Simulation summary

rev-vdW-DF2//r²SCAN+rVV10 run on clean Mo(110), reaction Mo(NMe2)4 → C8H23MoN4* + H* (by C-H scission; Mo(NMe2)4 = tetrakis(dimethylamido)molybdenum) at a full inhibitor layer of bis(dimethylamino)dimethylsilane (bound by SiMe2(NMe2)2 → SiC6H17N2* + ½ H2; 2.0 per nm²), 1.54 nm² supercell (remark: not checked against measurements; a product has no bond to the surface, and might desorb; the inhibitors move aside, over an unknown barrier) finished: ΔE, separated reactants → adsorbed products = 0.22 eV